Calculated properties

r²SCAN ΔSCF run on amorphous In-Ga-Zn oxide (In:Ga:Zn = 10:1:1), In atom (with a share of the trapped electrons; neighbours O at 2.14, 2.24, 2.24, 2.32 and 2.35 Å; nearest metal In at 2.93 Å; 2.67 Å from the defect) at interstitial H (charge -1; as a hydroxyl; nearest metals In at 2.5 Å, In at 2.7 Å, In at 2.8 Å, Ga at 2.8 Å and Ga at 2.9 Å) (remark: not checked against measurements; a learned potential made the glass; it may ionize in a larger cell; metals trap two of the electrons, and in HSE06 such forms are almost never as stable as charge +1; without the cell's charged background, about 0.2 eV higher per unit of positive charge) finished: core-level In 3d binding-energy shift (relative to its element's mean in the defect-free film) = -0.50 eV
HISS run on zinc-blende GaP in F-43m, Ag on Ga's site, net spin 1 μB at charge -1 and 0 μB at charge -2 (remark: such values missed their lab check) finished: vertical emission energy if radiative (electron capture at charge -1) = 1.41 eV, vertical photoionization energy (electron release from charge -2) = 1.73 eV, vertical emission energy if radiative (hole capture at charge -2) = 0.82 eV, vertical photoionization energy (hole release from charge -1) = 1.13 eV
PBEsol on HSE06 geometries run on alpha-quartz germania, interstitial H atom neighboring a F atom occupying an O lattice site (H_i–F_O), charge +1, spin 1/2, about C1 symmetry, nucleus: Ge with 3 O at 1.76 to 1.94 Å, part of the defect and with the most spin (remark: this charge is never the stable one; the isotropic part lacks core polarization) finished: isotropic ⁷³Ge hyperfine coupling a = -769 MHz, axial ⁷³Ge hyperfine coupling b (A∥ = a + 2b) = -13.5 MHz
PBEsol with a finer k-mesh on r²SCAN+rVV10 geometries run on MFM capacitor at V = 0 (film: Pca21 ZrO2 (001), both electrodes: Mo (110)), 8 cation planes thick, bcc Mo strained to fit the film, abrupt single-domain model, polarization counted from cubic fluorite, with 1/2 O added and 1/2 H added for each outermost cation at its top interface, polarized away from the top interface (remark: not checked against measurements; includes any change in the interface's reconstruction) finished: energy change from the stoichiometric interface (relative to O2 and H2 at 0 K, uncorrected) = -4.37 eV per OH added
RPBE//rev-vdW-DF2 run on SiF3I* dissociation to SiF2I* + F* over Si-terminated HfSi(210) (lattice constants b < c < a) (remark: not checked against measurements) finished: reaction energy (each species adsorbed separately) = -1.16 eV
RPBE run on F transport along the coincidence interface of Rh(111) with α-Al2O3(0001), Al-terminated, 3:1 heterointerface supercell, azimuthal angle 30°, misfit strain of -2.2% and -2.2% accommodated in Al2O3 (remark: the same calculation in r2SCAN missed its lab check; an idealized interface; the cell's two interfaces act on each other across the thin layer) finished: energy of the substitutional F above the most stable state of F there = 0.85 eV, energy of the pair of substitutional F and a vacancy on Rh sites above the most stable state of F there = 0.00 eV
r²SCAN run on InGaZnO4 (amorphous, quench rate = 3 K/ps), In atom (bonded to 6 O; 3.70 Å from the defect) at an O vacancy with one H 4.4 Å away (charge +1; as H on metal; the missing O was bonded to 2 Ga and 1 Zn; the metals nearest to the vacant site are Ga at 1.8 Å, Ga at 2.0 Å, Zn at 2.7 Å, Zn at 2.9 Å and Zn at 3.2 Å) (remark: not checked against measurements; a learned potential made the glass; without the cell's charged background, about 0.2 eV higher per unit of positive charge; with the core hole its sign may differ) finished: initial-state In 1s binding-energy shift (relative to its element's mean in the defect-free film) = 0.17 eV, initial-state In 1s binding-energy shift (relative to the same atom without the defect) = 0.19 eV
r²SCAN+rVV10 run on antipolar Pbca polymorph of Hf0.5Zr0.5O2 containing 3.12% scandium in its cation sublattice and 1.56% fluorine in its anion sublattice, zero external stress, random alloy modelled by one Zr16Hf15ScO63F SQS finished: mean Bader charge of Sc = 2.14 e, mean Bader charge of Hf = 2.73 e, mean Bader charge of Zr = 2.69 e, mean Bader charge of O = -1.35 e, mean Bader charge of F = -0.82 e
r²SCAN+rVV10 run on Pca2_1 ZrO2:Ca with 3.12% Ca on the cation sublattice and 1.56% compensating plus 3.12% uncompensated V_O on the O sublattice, 0 GPa, one Zr31CaO61 quasirandom supercell, spatially uniform +P to −P switching, cross-plane oxygen motion through Pbcm finished: volume per cation site (at the transition state) = 32.87 Å³, calculated band gap (at the transition state) = 1.13 eV
RPBE//rev-vdW-DF2 run on loss of one N atom from adsorbed HCN to the Pt(111) surface, leaving CH* and N* (remark: not checked against measurements) finished: reaction energy (each species adsorbed separately) = -0.30 eV
RPBE//rev-vdW-DF2 run on reaction MoCl5(g) + 13/6 SiH3CH3(g) → MoSi2(s) + 1/6 SiCl3CH3(g) + 2 CH4(g) + 9/2 HCl(g) (remark: this method missed its lab check, putting depositions too far uphill) finished: electronic reaction energy = -1.94 eV, reaction free energy with each gas at 1 bar (200 °C) = -3.71 eV, reaction free energy with each gas at 1 bar (300 °C) = -4.08 eV, reaction free energy with each gas at 1 bar (400 °C) = -4.45 eV
GGA-PBEsol run on β-Si3N4(0001) with 6.0 NH2/nm² and 6.0 NH/nm², band of the antisymmetric Si-N stretch of NH bonded to two Si (the lower in wavenumber of 2 such; one mode per cell) at the reacting site after the step N-H* + Si(nPr)Cl3 → N-Si(nPr)Cl2* + HCl, cell area 1.5 nm² (remark: the product may have lower forms) finished: mean length of the stretching bonds = 1.721 Å
rev-vdW-DF2 run on the reaction SiCl4* → SiCl3* + Cl* on Si-terminated NiSi2(111) precovered with 3.5 CH3 per nm², 1.15 nm² cell (remark: not checked against measurements) finished: reaction energy (each species adsorbed separately) = -0.86 eV
HSE06 run on near-interfacial nitrogen vacancy in the Si2N2O/Si(001) system, at a depth of 2.4 Å in amorphous Si2N2O from interface 1, 3-fold coordinated by Si (remark: one site in one model; one charge is only metastable; the defect moves or rebonds away from this site; this method missed its lab check) finished: transition level above valence band of Si (+1/0) = 1.67 eV, transition level below conduction band of Si (+1/0) = -0.54 eV, transition level above valence band of amorphous Si2N2O (+1/0) = 3.26 eV, transition level below conduction band of amorphous Si2N2O (+1/0) = 1.75 eV, transition level above valence band of Si (+1/-1) = 1.24 eV, transition level below conduction band of Si (+1/-1) = -0.11 eV
a mean-field microkinetic model on rev-vdW-DF2 (worse than guessing on published processes) run on thermal atomic layer deposition of W on W(110) using W(C6H6)2, CH3CH2I and H2, pulsed in that order, doses: 10 Pa for 2 s then 100 Pa for 10 s then 100 Pa for 10 s, with 5 s purges (remark: this model missed its lab check; the model has no sink for the precursor's carbon, so any that stays limits growth; no growth of W, with solid WC favoured; that may be false, as this functional puts deposition too far uphill) finished: net W growth per cycle (100 °C) = 0.00 atoms/nm², net W growth per cycle (200 °C) = 0.00 atoms/nm², net W growth per cycle (300 °C) = 0.00 atoms/nm², net W growth per cycle (400 °C) = 0.00 atoms/nm²
HSE06 ΔSCF run on 4H-SiC with SiO2 films on its polar faces, O atom (bonded to 2 Si at 1.61 to 1.62 Å with an angle of 156°; 3.1 Å from the defect's centre; 2.0 Å into the amorphous SiO2 from the interface at the C face (000-1) of 4H-SiC) at a C dangling bond (backed by three Si) with P in place of the C (charge 0; 0.3 Å into the 4H-SiC from the interface at the C face (000-1) of 4H-SiC) in a stack (remark: atoms' shifts narrowly missed their lab check; one small model of the interface) finished: core-level O 1s binding-energy shift (relative to the mean line inside the amorphous SiO2 without the defect) = -0.40 eV